Simulation summary

LiGaO2 (P4/mmm)
functional: DFT-LDA
energy relative to the R-3m structure: 144.4 meV/atom

hexagonal LiCoO2 (lithium cobalt oxide) (P63mc, no. 186)
functional: PET-OMat-S (machine-learned potential)
energy relative to the R-3m structure: 13.28 meV/atom

cubic GaS (gallium(II) sulfide) (Fm-3m, no. 225)
functional: DFT-LDA
remark: doubtful: it includes the strain energy of another functional's geometry
energy relative to the R-3m structure: 179.5 meV/atom

cubic NiCl2 (nickel chloride) (Fm-3m, no. 225)
functional: r2SCAN meta-GGA
remark: doubtful: it includes the strain energy of another functional's geometry
energy relative to the R-3m structure: 765.3 meV/atom

6H-cadmium iodide (P3m1, no. 156)
functional: DFT (PBEsol)
remark: doubtful: it includes the strain energy of another functional's geometry
energy relative to the R-3m structure: 0.10 meV/atom

orthorhombic ordered Hf0.5Zr0.5O2 (Cmmm, no. 65)
functional: PW91
remark: doubtful: it includes the strain energy of another functional's geometry
energy relative to the R-3m structure: -39.08 meV/atom

tetragonal CdCl2 (cadmium chloride) (P-4m2, no. 115)
functional: PBE+D3(BJ)
energy relative to the R-3m structure: 82.69 meV/atom

wurtzite Si0.5Ge0.5 (P63mc, no. 186)
functional: SevenNet-0 (machine-learned potential)
energy relative to the R-3m structure: 7.18 meV/atom

wurtzite gallium antimonide
functional: DFT (PBEsol)
energy relative to the R-3m structure: -262.8 meV/atom

cubic TiS (titanium monosulfide) (F-43m, no. 216)
functional: PW91
remark: doubtful: it includes the strain energy of another functional's geometry
energy relative to the R-3m structure: 374.4 meV/atom

Mg3ZnO4 (Pm-3m)
functional: revPBE
remark: doubtful: it includes the strain energy of another functional's geometry
energy relative to the R-3m structure: -3.25 meV/atom

simple cubic antimony, relaxed from Pm-3m
functional: DFT-LDA
remark: doubtful: it includes the strain energy of another functional's geometry
energy relative to the R-3m structure: 0.01 meV/atom